Simulation summary

At the PBEsol level, tetragonal PbCdAg₂S₄ (space group No. 121) shows a shear modulus (Hill average) of 13.90 GPa, a Young's modulus (Hill average) of 38.67 GPa, an elastic constant C11 of 68.67 GPa, an elastic constant C12 of 54.36 GPa, an elastic constant C13 of 54.31 GPa and an elastic constant C33 of 69.61 GPa.
At the MACE-MPA-0 (machine-learned potential) level, Sr3Ti2HfO9 (space group P-3m1) shows a shear modulus (Hill average) of 100.7 GPa, a Young's modulus (Hill average) of 251.6 GPa, an elastic constant C11 of 303.2 GPa, an elastic constant C12 of 102.1 GPa, an elastic constant C13 of 103.2 GPa and an elastic constant C33 of 281.7 GPa.
According to PET-OMat-S (machine-learned potential), tetragonal Cs₄Sr₄P₂BiAs (space group No. 107) has a shear modulus (Hill average) of 7.02 GPa, a Young's modulus (Hill average) of 18.33 GPa, a highest zone-centre vibration of the computed cell of 184.5 cm⁻¹, an energy of mixing from Cs2Sr2PAs and Cs2Sr2PBi in the P4mm structure of 2.187 meV/atom, a Poisson's ratio (Hill average) of 0.306 and a longitudinal speed of sound in a polycrystal of 2.533 km/s.
At the PET-OMAD-S (machine-learned potential) level, tetragonal AuPd₂V (space group No. 123) shows a shear modulus (Hill average) of 64.87 GPa, a Young's modulus (Hill average) of 174.9 GPa, an elastic constant C11 of 310.5 GPa, an elastic constant C12 of 110.3 GPa, an elastic constant C13 of 157.1 GPa and an elastic constant C33 of 259.6 GPa.